Simulation summary

ordered Zn0.5Cd0.5Te (space group Pm, no. 6) was studied in bond-order (force field), where its mixing energy relative to ZnTe and CdTe in the R3m structure equals 5.563 meV atom⁻¹.